DFT results

compound & case & theory & remark & Ru 3d5/2 XPS peak position on a Fermi-referenced binding-energy scale calibrated with one measured line [eV] & Ru 3d5/2 binding energy shift relative to the substrate peak [eV] \\
\hline
bare Ru(0001) & surface Ru atom (bonded to 9 Ru, and to N of the adsorbate; level with the adsorbate-free surface's top heavy atom) beside intact adsorbed 1,2,4-triazole, coverage 0.99 per nm² & PBEsol ΔSCF on r2SCAN+rVV10 geometries & its lab check passed, but had no case like this & 279.84 & -0.15 \\